Computed values

crystal; space group; system; theory; Seebeck coefficient α for a doping density of 1e+18/cm³ at 600 K [μV/K]; Seebeck coefficient α for a doping density of 1e+19/cm³ at 600 K [μV/K]; Seebeck coefficient α for a doping density of 1e+20/cm³ at 600 K [μV/K]; Seebeck coefficient α for a doping density of 1e+21/cm³ at 600 K [μV/K]
Sr2Bi2O2Se3; #12; p-type conduction; HSE06 with spin–orbit coupling; 548; 353; 185; 64